Q: What does hybrid DFT (HSE06) give for Ca2Pt2Cd in Immm (remark: without LO-TO splitting)?
A: The top optical phonon is 217 cm⁻¹.

Q: What does SevenNet-l3i5 (machine-learned potential) give for MgHg₃S₂Te₂ in Pm (remark: without LO-TO splitting)?
A: The top optical phonon is 306 cm⁻¹.

Q: What does DFT (r2SCAN) give for the barium strontium copper oxide Ba₂SrCu₃O₆ in C2/m ((100) biaxial strain, ε = +0.8%) (remark: without LO-TO splitting)?
A: The top optical phonon is 443 cm⁻¹.

Q: What does DFT (PBEsol) give for Au₂CdSiS₄ in Pmn2₁ (in the unit cell of Au₂ZnSiS₄) (remark: without LO-TO splitting)?
A: The top optical phonon is 523 cm⁻¹.